Q: What does DFT (r2SCAN) give for low-density amorphous InGaZnO₄ (mass density 5.24 g/cm³) containing an O_i defect (charge -2, as an oxide ion, with O bonded to Ga at 1.82 Å, Ga at 1.96 Å, In at 2.18 Å) (remark: a learned potential made the glass)?
A: The highest harmonic wavenumber of the defect with the host atoms frozen is 706 cm^-1 and the QTAIM charge of that O atom is -1.31 e.